Formula, Symmetry, Theory, Remark, Result
GaGeNSr2, P21/m, HSE06 with spin–orbit coupling, -, 300 K intrinsic carrier concentration 1.3e+15 per cm³; 600 K intrinsic carrier concentration 4.9e+17 per cm³; 900 K intrinsic carrier concentration 4.7e+18 per cm³
CaCuN, P42/mmc, HSE06 with spin–orbit coupling, -, 900 K intrinsic carrier concentration 8.2e+16 per cm³
CaNPSr2, P4/mmm, HSE06 with spin–orbit coupling, -, 600 K intrinsic carrier concentration 6.9e+14 per cm³; 900 K intrinsic carrier concentration 4.6e+16 per cm³
SnTe4Zr, Cmc21, r2SCAN with spin–orbit coupling, "The undoped crystal's own electrons and holes change the coefficient by 10 μV/K or more up to 10¹⁹ per cm³ at 600 K and up to 10²⁰ at 900 K, and the second set's often at heavier doping and lower temperature too. Those values hang on the gap, and on giving electrons and holes the same relaxation time. r2SCAN usually makes a gap too narrow. HSE06 gives these bands a gap of 0.50 eV", 300 K intrinsic carrier concentration 6e+16 per cm³; 600 K intrinsic carrier concentration 2.9e+18 per cm³; 900 K intrinsic carrier concentration 1.6e+19 per cm³
HoIrSi3, I4mm, DFT-HSE06, -, 300 K intrinsic carrier concentration 3.5e+21 per cm³; 600 K intrinsic carrier concentration 3.5e+21 per cm³; 900 K intrinsic carrier concentration 3.5e+21 per cm³
hexagonal ZnIn2S4, P-3m1, r2SCAN with spin–orbit coupling, "The undoped crystal's own electrons and holes change the coefficient by 10 μV/K or more up to 10¹⁹ per cm³ at 600 K and up to 10²⁰ at 900 K, and the second set's often at heavier doping and lower temperature too. Those values, of which some even have their sign reversed, hang on the gap, and on giving electrons and holes the same relaxation time. r2SCAN usually makes a gap too narrow. HSE06 gives these bands a gap of 1.00 eV", 300 K intrinsic carrier concentration 1.3e+15 per cm³; 600 K intrinsic carrier concentration 5.2e+17 per cm³; 900 K intrinsic carrier concentration 4.6e+18 per cm³
CdTe5Zn4, P3m1, r2SCAN with spin–orbit coupling, -, 600 K intrinsic carrier concentration 9e+13 per cm³; 900 K intrinsic carrier concentration 8.7e+15 per cm³
Nb3S5, P1, HSE06 with spin–orbit coupling, -, 300 K intrinsic carrier concentration 2.5e+19 per cm³; 600 K intrinsic carrier concentration 7e+19 per cm³; 900 K intrinsic carrier concentration 1.4e+20 per cm³
MoS4W, Amm2, r2SCAN with spin–orbit coupling, "The undoped crystal's own electrons and holes change the coefficient by 10 μV/K or more up to 10¹⁸ per cm³ at 900 K, and the second set's often at heavier doping and lower temperature too. Those values hang on the gap, and on giving electrons and holes the same relaxation time. r2SCAN usually makes a gap too narrow. HSE06 gives these bands a gap of 1.49 eV", 600 K intrinsic carrier concentration 2.7e+15 per cm³; 900 K intrinsic carrier concentration 1.9e+17 per cm³
AuCsTe, Pmma, HSE06 with spin–orbit coupling, -, 900 K intrinsic carrier concentration 1.8e+15 per cm³
Sc2Se3, R-3, HSE06 with spin–orbit coupling, -, 900 K intrinsic carrier concentration 5.5e+15 per cm³
Ir3ScSi7, R-3c, r2SCAN with spin–orbit coupling, "The undoped crystal's own electrons and holes change the coefficient by 10 μV/K or more up to 10²⁰ per cm³ at 300 K, up to 10²⁰ at 600 K and up to 10²⁰ at 900 K, and the second set's often at heavier doping and lower temperature too. Those values, of which some even have their sign reversed, hang on the overlap, and on giving electrons and holes the same relaxation time. HSE06 gives these bands no gap", 300 K intrinsic carrier concentration 8.8e+19 per cm³; 600 K intrinsic carrier concentration 1.2e+20 per cm³; 900 K intrinsic carrier concentration 1.9e+20 per cm³
As4CdGa2Sn, I-42m, r2SCAN with spin–orbit coupling, "The undoped crystal's own electrons and holes change the coefficient by 10 μV/K or more up to 10¹⁹ per cm³ at 600 K and up to 10¹⁹ at 900 K, and the second set's often at heavier doping and lower temperature too. Those values, of which some even have their sign reversed, hang on the gap, and on giving electrons and holes the same relaxation time. r2SCAN usually makes a gap too narrow. HSE06 gives these bands a gap of 0.57 eV", 300 K intrinsic carrier concentration 1.6e+16 per cm³; 600 K intrinsic carrier concentration 4.2e+17 per cm³; 900 K intrinsic carrier concentration 1.8e+18 per cm³
Zr3Pd4Bi2Sb2, I-42m, r2SCAN with spin–orbit coupling, "The undoped crystal's own electrons and holes change the coefficient by 10 μV/K or more up to 10¹⁸ per cm³ at 600 K and up to 10¹⁹ at 900 K, and the second set's often at heavier doping and lower temperature too. Those values, of which some even have their sign reversed, hang on the gap, and on giving electrons and holes the same relaxation time. HSE06 gives these bands a gap of 0.78 eV", 600 K intrinsic carrier concentration 2.1e+17 per cm³; 900 K intrinsic carrier concentration 4.1e+18 per cm³
hexagonal BaSe3Ti, -, r2SCAN with spin–orbit coupling, "The undoped crystal's own electrons and holes change the coefficient by 10 μV/K or more up to 10²¹ per cm³ at 300 K, up to 10²¹ at 600 K and up to 10²¹ at 900 K, and the second set's often at heavier doping and lower temperature too. Those values, of which some even have their sign reversed, hang on the overlap, and on giving electrons and holes the same relaxation time. r2SCAN can close a real gap. HSE06 gives these bands no gap", 300 K intrinsic carrier concentration 2.6e+20 per cm³; 600 K intrinsic carrier concentration 3.7e+20 per cm³; 900 K intrinsic carrier concentration 5.2e+20 per cm³
wurtz-stannite AgCd2GaSe4, Pmn21, HSE06 with spin–orbit coupling, -, 900 K intrinsic carrier concentration 2.4e+15 per cm³
Ca2P3Zn2, C2/m, HSE06 with spin–orbit coupling, -, 600 K intrinsic carrier concentration 6.6e+15 per cm³; 900 K intrinsic carrier concentration 2.7e+17 per cm³
HgS, P63/m, r2SCAN with spin–orbit coupling, "The undoped crystal's own electrons and holes change the coefficient by 10 μV/K or more up to 10¹⁸ per cm³ at 300 K, up to 10¹⁹ at 600 K and up to 10²⁰ at 900 K, and the second set's often at heavier doping and lower temperature too. Those values, of which some even have their sign reversed, hang on the gap, and on giving electrons and holes the same relaxation time. r2SCAN usually makes a gap too narrow. HSE06 gives these bands a gap of 0.67 eV", 300 K intrinsic carrier concentration 3.4e+17 per cm³; 600 K intrinsic carrier concentration 2.8e+18 per cm³; 900 K intrinsic carrier concentration 8e+18 per cm³
Ba3Sn2Sr, Ibam, HSE06 with spin–orbit coupling, -, 300 K intrinsic carrier concentration 1.6e+16 per cm³; 600 K intrinsic carrier concentration 1.4e+18 per cm³; 900 K intrinsic carrier concentration 1.1e+19 per cm³
As5ITe7, Cm, HSE06 with spin–orbit coupling, -, 300 K intrinsic carrier concentration 3.7e+14 per cm³; 600 K intrinsic carrier concentration 3.7e+17 per cm³; 900 K intrinsic carrier concentration 4.8e+18 per cm³
BiSeTe, C2/m, HSE06 with spin–orbit coupling, -, 300 K intrinsic carrier concentration 1e+18 per cm³; 600 K intrinsic carrier concentration 8.5e+18 per cm³; 900 K intrinsic carrier concentration 3e+19 per cm³
half-Heusler GaPtTa, -, HSE06 with spin–orbit coupling, -, 900 K intrinsic carrier concentration 1.7e+16 per cm³
NbO2, C2/m, r2SCAN with spin–orbit coupling, "The undoped crystal's own electrons and holes change the coefficient by 10 μV/K or more up to 10²¹ per cm³ at 300 K, up to 10²¹ at 600 K and up to 10²¹ at 900 K, and the second set's often at heavier doping and lower temperature too. Those values, of which some even have their sign reversed, hang on the overlap, and on giving electrons and holes the same relaxation time. r2SCAN can close a real gap. HSE06 gives these bands a gap of 0.33 eV", 300 K intrinsic carrier concentration 1.5e+20 per cm³; 600 K intrinsic carrier concentration 4e+20 per cm³; 900 K intrinsic carrier concentration 7.2e+20 per cm³
2H-Se2W, -, HSE06 with spin–orbit coupling, -, 900 K intrinsic carrier concentration 2.6e+16 per cm³
BiGaHf2Ni2, I-42d, HSE06 with spin–orbit coupling, -, 300 K intrinsic carrier concentration 6.8e+15 per cm³; 600 K intrinsic carrier concentration 1.4e+18 per cm³; 900 K intrinsic carrier concentration 1.2e+19 per cm³
Ge2Li7, Cmmm, HSE06 with spin–orbit coupling, -, 300 K intrinsic carrier concentration 1.4e+21 per cm³; 600 K intrinsic carrier concentration 1.4e+21 per cm³; 900 K intrinsic carrier concentration 1.4e+21 per cm³
PtSe2, R-3m, HSE06 with spin–orbit coupling, -, 300 K intrinsic carrier concentration 5e+15 per cm³; 600 K intrinsic carrier concentration 1.3e+18 per cm³; 900 K intrinsic carrier concentration 1.1e+19 per cm³
AlIn3N4, Cm, r2SCAN with spin–orbit coupling, "The undoped crystal's own electrons and holes change the coefficient by 10 μV/K or more up to 10¹⁹ per cm³ at 900 K, and the second set's often at heavier doping and lower temperature too. Those values, of which some even have their sign reversed, hang on the gap, and on giving electrons and holes the same relaxation time. r2SCAN usually makes a gap too narrow. HSE06 gives these bands a gap of 1.42 eV", 600 K intrinsic carrier concentration 1.8e+16 per cm³; 900 K intrinsic carrier concentration 4.2e+17 per cm³
SSeW, P-3m1, r2SCAN with spin–orbit coupling, "The undoped crystal's own electrons and holes change the coefficient by 10 μV/K or more up to 10¹⁸ per cm³ at 900 K, and the second set's often at heavier doping and lower temperature too. Those values hang on the gap, and on giving electrons and holes the same relaxation time. r2SCAN usually makes a gap too narrow. HSE06 gives these bands a gap of 1.33 eV", 600 K intrinsic carrier concentration 1e+16 per cm³; 900 K intrinsic carrier concentration 4.4e+17 per cm³
O6PdV2, C2/c, HSE06 with spin–orbit coupling, -, 900 K intrinsic carrier concentration 1.7e+15 per cm³
RuB2-type B2Os, -, r2SCAN with spin–orbit coupling, "The undoped crystal's own electrons and holes change the coefficient by 10 μV/K or more up to 10²¹ per cm³ at 300 K, up to 10²¹ at 600 K and up to 10²¹ at 900 K, and the second set's often at heavier doping and lower temperature too. Those values, of which some even have their sign reversed, hang on the overlap, and on giving electrons and holes the same relaxation time. r2SCAN can close a real gap. HSE06 gives these bands no gap", 300 K intrinsic carrier concentration 4.6e+21 per cm³; 600 K intrinsic carrier concentration 4.6e+21 per cm³; 900 K intrinsic carrier concentration 4.7e+21 per cm³
CdInSSb, R3m, r2SCAN with spin–orbit coupling, "The undoped crystal's own electrons and holes change the coefficient by 10 μV/K or more up to 10¹⁹ per cm³ at 300 K, up to 10¹⁹ at 600 K and up to 10²⁰ at 900 K, and the second set's often at heavier doping and lower temperature too. Those values hang on the gap, and on giving electrons and holes the same relaxation time. r2SCAN usually makes a gap too narrow. HSE06 gives these bands a gap of 0.04 eV", 300 K intrinsic carrier concentration 4.2e+18 per cm³; 600 K intrinsic carrier concentration 1.3e+19 per cm³; 900 K intrinsic carrier concentration 2.5e+19 per cm³